Computed values

Formula & System & Theory & Remark & Energy change from the bare film (per pair of charges put on the faces, taking up H2O, negative if favorable) [eV] \\
\hline
vacuum-separated ZrO$_2$ (001) slab containing 6 cation planes and constructed from the non-centrosymmetric orthorhombic structure (space group Pca2_1) & polar axis [001], (1×2) surface cell of 53 Å² with 3 × (OH⁻ adsorbed on the P+ surface, H⁺ on the P− surface) & r2SCAN+rVV10 & not checked against measurements; includes the effect of the field from its faces' net charge; rough, as the bare film leaves this phase & -2.079 \\